Simulation summary

- trigonal MoSTe in No. 164, temperature: 300, mass of: Mo, mass: 300.0: Boltzmann equation in r2SCAN+rVV10, with Mo's mass set to 300 κ$_l$,avg (300 K, BTE, r2SCAN, mass of one element modified) 21.51 W/m-K, r2SCAN Boltzmann-transport lattice thermal conductivity κ$_l$ along the best-conducting direction at room temperature after mass substitution on one element 31.94 W/m-K, lattice thermal conductivity along the least conductive direction at room temperature (BTE, r2SCAN, one element's atomic mass modified) 0.66 W/m-K, ratio of maximum to minimum directional lattice thermal conductivity at room temperature from the Boltzmann transport equation with r2SCAN and an altered atomic mass for one element 48.64, isotopically pure average lattice thermal conductivity at room temperature (r2SCAN, BTE, one element's mass changed) 25.59 W/m-K, mean relative phonon linewidth at room temperature (BTE, r2SCAN, one element's mass changed) 0.28 %
- Ba3Zn2P4 in C2/m: r2SCAN+rVV10 phonon mean-free-path at a normalised accumulated thermal conductivity of 0.5 at room temperature (Peierls–Boltzmann equation, r²SCAN) 33.3 nm, Γ$_{4ph}$/Γ$_{total}$ of heat-carrying phonons at room temperature (r2SCAN, BTE) 5.9 %
- orthorhombic Hf$_3$NPt in No. 63: r2SCAN meta-GGA phonon mean-free-path at a normalised accumulated thermal conductivity of 0.5 at room temperature (Peierls–Boltzmann equation, r²SCAN) 24.7 nm, Γ$_{4ph}$/Γ$_{total}$ of heat-carrying phonons at room temperature (r2SCAN, BTE) 7.8 %
- HfO2 in P42/nmc: G0W0 with spin-orbit coupling calculated energy band gap 6.80 eV [experiment: HfO2 (amorphous): band gap = 5.7 eV (electron energy loss spectroscopy)]
- orthorhombic ordered Mg$_{0.75}$Cd$_{0.25}$O in No. 31: r2SCAN meta-GGA density 4.04 g cm⁻³, energy above the convex hull of competing phases 106 meV/atom, cohesive energy E$_c$ 4.63 eV/atom
- hexagonal S$_6$Ta$_3$V in No. 182: r2SCAN+rVV10, with independent particles k (film, λ = 365 nm) 1.26, film refractive index at 365 nm 3.05
- triclinic B$_4$O$_{11}$Sc$_2$Sr$_2$ in No. 2: r2SCAN0, of the electrons alone, at long wavelengths linear birefringence 0.099, refractive index 1.711
- monoclinic ClSTb in No. 14: HSE06 hybrid DFT (remark: 4f levels left out) calculated min. direct gap 3.75 eV
- rock-salt GaTe in Fm-3m: r2SCAN+rVV10 plasma frequency along the a axis 7.77 eV, b-axis plasma frequency 7.77 eV, c-axis plasma energy ħω_p 7.77 eV, maximum directional plasma frequency ω$_p$,max 7.77 eV
- orthorhombic BeClH in No. 71: r2SCAN+rVV10 density 1.51 g cm⁻³, energy above the convex hull of competing phases 50 meV/atom, cohesive energy E$_c$ 3.36 eV/atom
- rhombohedral Ba$_3$O$_9$W$_2$ in No. 167: HSE06 hybrid DFT calculated min. direct gap 5.18 eV, calculated SOC-corrected band gap 5.09 eV, density 7.31 g cm⁻³, energy above the convex hull of competing phases 11 meV/atom
- trigonal Cl$_6$Li$_2$Te in No. 162: HSE06 hybrid DFT calculated min. direct gap 3.30 eV
- (10-11) hexagonal Co$_2$Ga$_9$La surface in No. 191, NM calculation: r2SCAN meta-GGA electron work function 3.79 eV
- (010) orthorhombic AsInTeZn surface in No. 31: r2SCAN+rVV10 γ$_{surf}$ 0.41 J/m2
- orthorhombic Ca$_2$Ni$_3$Si$_5$ in No. 72: r2SCAN meta-GGA phonon-limited resistivity at room temperature along the most conductive direction (r2SCAN) 26.68 uOhm cm
- monoclinic zinc pyroarsenate in No. 15: r2SCAN meta-GGA optical permittivity ε$_{opt}$ 3.37, wavenumber of the lowest optical phonon at the Γ point 79 cm-1, highest zone-centre phonon wavenumber with the longitudinal-optical (LO) correction 964 cm-1, mean infrared-active phonon frequency 196 cm-1
- monoclinic P$_2$S$_6$Sr$_2$ in No. 14: r2SCAN meta-GGA density 2.94 g cm⁻³, energy above the convex hull of competing phases -63 meV/atom, cohesive energy E$_c$ 4.13 eV/atom
- 1T-titanium(IV) selenide: r2SCAN+D4 density 5.10 g cm⁻³, energy above the convex hull of competing phases -42 meV/atom, N(E$_F$) 0.16 per eV per atom [experiment: density = 5.26 g/cm³ (hexagonal)]
- orthorhombic CaIn$_2$Pd in No. 63, element: In: r2SCAN, harmonic lowest zone-centre optical mode frequency calculated with r2SCAN (negative if imaginary) 73 cm-1, maximum Γ-point phonon frequency ω$_{max}$ (r²SCAN, no non-analytic term correction) 191 cm-1, lowest phonon frequency at cell-doubling wave vectors from r2SCAN (negative values denote imaginary modes) 43 cm-1, phonon ω$_{min}$ (r2SCAN, negative if imaginary, else 0) 0 cm-1, ω$_{max}$ (r2SCAN) 196 cm-1, mean vibrational frequency from the r²SCAN functional 118 cm-1
- VSiO3 in C2/c: r2SCAN, at 300 K with vibrations mean atomic volume at room temperature (r²SCAN, lattice vibrations included) 10.53 Å³/atom
- 2H-tungsten(IV) sulfide in No. 194, carriers: both: a model fitted to full electron-phonon transport (PBEsol, on bands fitted to HSE06's, with spin-orbit coupling) highest direction-averaged electron power factor (PF), modelled by a fit to full matrix elements 39 μW/(cm K²)
- tetragonal Mn$_7$N$_2$Pd in No. 123: r2SCAN+DMFT at 600 K with no U on the anions and a fixed double counting T$_{vis}$ of a 10 nm metal film from DMFT 29 %, PM-phase bandgap E$_g$ in the DMFT calculation of optical spectra 0.0 eV, DMFT optical conductivity integrated up to 0.5 eV, normalized to the band-structure value 41 %, optical absorption coefficient α at λ = 5000 nm (DMFT) 21.6 per μm, DMFT reflectance at 5000 nm 79 %, solar absorptance α$_s$ of a planar surface (DMFT) 43.3 %
- (312) tetragonal CoHf$_2$ surface in No. 140: r2SCAN meta-GGA γ$_{surf}$ 2.14 J/m2
- trigonal Fe$_2$MoO$_9$Sr$_3$ in No. 165, temperature: 300: r2SCAN+U four-phonon scattering fraction for heat-carrying modes at room temperature from the Boltzmann transport equation with r2SCAN+U 19.7 %, thermal-conductivity-weighted median phonon mean free path Λ$_{50}$ at room temperature (Boltzmann transport, r2SCAN with Hubbard U) 1.6 nm